Computed values

r2SCAN-L gives Hf₂Ru in P3̄m1 a volume of 18.4 Å^3/atom.
DFT (r2SCAN) predicts that Ag₅InGe in P4/mmm has a density of states within about 0.2 eV of the Fermi energy of 0.345 states/eV per atom.
HISS gives CsRbNaAlH₆ in F4̄3m (+1% (001) biaxial strain) a computed electronic band gap of 3.72 eV.
hybrid DFT (HSE06) gives Cu2PdZn3 in P4/mmm a computed electronic band gap of 0.00 eV.